Calculated properties

1. CdGe$_2$I$_6$ (space group C2/m): rVV10 volume 37 Å³/atom